We ran DFT-HSE06 on MnIrCoGe in F-43m and found that its cell volume per atom is 13 Å³ per atom.